Simulation summary

Cd3Zn3Se3Te2S [Cm] was studied in GGA-PBEsol, where its mean interatomic distance between tellurium and its 4 nearest neighbouring atoms equals 2.675 Å and its mean interatomic distance between sulfur and its 4 nearest neighbouring atoms equals 2.411 Å.
Within GGA-PBEsol, Cu2ZnSnSTeSe2 [P1] is found to have a mean interatomic distance between tellurium and its 4 nearest neighbouring atoms of 2.620 Å.
Ge2BiSbTe2Se3 [Cm] was studied in GGA-PBEsol, where its mean interatomic distance between tellurium and its 4 nearest neighbouring atoms equals 2.964 Å and its mean interatomic distance between selenium and its 4 nearest neighbouring atoms equals 2.831 Å.
Cd3HgTe4 [Cm] was studied in GGA-PBEsol, where its mean interatomic distance between tellurium and its 4 nearest neighbouring atoms equals 2.815 Å.
Cd3TeSe2 [Cm] was studied in GGA-PBEsol, where its mean interatomic distance between tellurium and its 4 nearest neighbouring atoms equals 2.781 Å.
CaY2Te4 [P2/m] was studied in GGA-PBEsol, where its mean interatomic distance between tellurium and its 4 nearest neighbouring atoms equals 3.068 Å.
Cd6Zn4S6TeSe3 [P1] was studied in GGA-PBEsol, where its mean interatomic distance between tellurium and its 4 nearest neighbouring atoms equals 2.683 Å.
Within r²SCAN, Mg2Cd2HgTe3Se2 [C2] is found to have a mean interatomic distance between tellurium and its 4 nearest neighbouring atoms of 2.810 Å and a mean interatomic distance between selenium and its 4 nearest neighbouring atoms of 2.659 Å.
Within GGA-PBEsol, ordered Cd0.75Hg0.25Te0.5S0.5 [Cm] is found to have a mean interatomic distance between tellurium and its 4 nearest neighbouring atoms of 2.778 Å and a mean interatomic distance between sulfur and its 4 nearest neighbouring atoms of 2.580 Å.
Cd5HgS3Te2Se [Pm] was studied in GGA-PBE, where its mean interatomic distance between tellurium and its 4 nearest neighbouring atoms equals 2.829 Å and its mean interatomic distance between selenium and its 4 nearest neighbouring atoms equals 2.703 Å.
ordered Cd0.75Hg0.25S0.25Te0.25Se0.5 [Cm] was studied in GGA-PBEsol, where its mean interatomic distance between tellurium and its 4 nearest neighbouring atoms equals 2.765 Å and its mean interatomic distance between selenium and its 4 nearest neighbouring atoms equals 2.651 Å.
Within GGA-PBEsol, Mg2Cd6Se4Te3S [Cm] is found to have a mean interatomic distance between tellurium and its 4 nearest neighbouring atoms of 2.760 Å and a mean interatomic distance between sulfur and its 4 nearest neighbouring atoms of 2.535 Å.